First-principles data

Compound	Symmetry	Method	Result
GaSb-I	-	r²SCAN+rVV10 and r²SCAN	largest thickness-shear coupling k² 0.8 %; highest transverse thin-film piezoelectric coefficient e_31,f 0.22 C/m2; maximum piezoelectric energy-harvesting figure of merit (FOM) 0.4 GPa
layered perovskite Ca2Nb2O7	P21, #4	r2SCAN	largest thickness-shear coupling k² 1.8 %; highest transverse thin-film piezoelectric coefficient e_31,f 0.87 C/m2
wurtzite AlN	P63mc, #186	r2SCAN	largest thickness-shear coupling k² 6.2 %; highest transverse thin-film piezoelectric coefficient e_31,f 1.00 C/m2; maximum piezoelectric energy-harvesting figure of merit (FOM) 11.7 GPa
ordered Cd0.5Zn0.5O	Pmn21, #31	r2SCAN	largest thickness-shear coupling k² 18.8 %; highest transverse thin-film piezoelectric coefficient e_31,f 1.28 C/m2; maximum piezoelectric energy-harvesting figure of merit (FOM) 14.8 GPa
Cd2SnGeP4	I-4, #82	r2SCAN	largest thickness-shear coupling k² 0.3 %; highest transverse thin-film piezoelectric coefficient e_31,f 0.12 C/m2; maximum piezoelectric energy-harvesting figure of merit (FOM) 0.1 GPa
BaSi2P2	P42mc, #105	r2SCAN	largest thickness-shear coupling k² 0.0 %; highest transverse thin-film piezoelectric coefficient e_31,f 0.03 C/m2; maximum piezoelectric energy-harvesting figure of merit (FOM) 0.01 GPa
SrBiO2(NO3)	Cm, #8	r2SCAN	largest thickness-shear coupling k² 0.7 %; highest transverse thin-film piezoelectric coefficient e_31,f 0.15 C/m2; maximum piezoelectric energy-harvesting figure of merit (FOM) 0.19 GPa
beta-GaO(OH)	-	r2SCAN	largest thickness-shear coupling k² 7.5 %; highest transverse thin-film piezoelectric coefficient e_31,f 1.09 C/m2; maximum piezoelectric energy-harvesting figure of merit (FOM) 13.0 GPa
CoGaV3Se8	R3m, #160	r²SCAN and PBEsol+U	largest thickness-shear coupling k² 0.1 %; highest transverse thin-film piezoelectric coefficient e_31,f 0.12 C/m2; maximum piezoelectric energy-harvesting figure of merit (FOM) 0.08 GPa
ZnIn2Te4	I-42m, #121	r²SCAN+rVV10 and r²SCAN	largest thickness-shear coupling k² 1.0 %; highest transverse thin-film piezoelectric coefficient e_31,f 0.18 C/m2; maximum piezoelectric energy-harvesting figure of merit (FOM) 0.3 GPa
Li2TaNbO6	R3, #146	r2SCAN	largest thickness-shear coupling k² 40.5 %; highest transverse thin-film piezoelectric coefficient e_31,f 3.82 C/m2; maximum piezoelectric energy-harvesting figure of merit (FOM) 36.5 GPa
Cu(C4H4N2)(SCN)	P21	r²SCAN+rVV10 and r²SCAN	largest thickness-shear coupling k² 4.7 %; highest transverse thin-film piezoelectric coefficient e_31,f 0.12 C/m2; maximum piezoelectric energy-harvesting figure of merit (FOM) 0.37 GPa
Ba2MoO3F4	Cc, #9	r2SCAN	largest thickness-shear coupling k² 11.7 %; highest transverse thin-film piezoelectric coefficient e_31,f 0.92 C/m2; maximum piezoelectric energy-harvesting figure of merit (FOM) 4.4 GPa
RbVP2S7	C2, #5	r²SCAN+rVV10 and HSE06	largest thickness-shear coupling k² 6.0 %; highest transverse thin-film piezoelectric coefficient e_31,f 0.39 C/m2; maximum piezoelectric energy-harvesting figure of merit (FOM) 1.3 GPa
ordered AgTe0.5S1.5	Cc, #9	r2SCAN	largest thickness-shear coupling k² 11.7 %; highest transverse thin-film piezoelectric coefficient e_31,f 0.40 C/m2; maximum piezoelectric energy-harvesting figure of merit (FOM) 1.4 GPa
gamma-P3N5	Imm2	r2SCAN	largest thickness-shear coupling k² 5.3 %; highest transverse thin-film piezoelectric coefficient e_31,f 0.54 C/m2; maximum piezoelectric energy-harvesting figure of merit (FOM) 4.1 GPa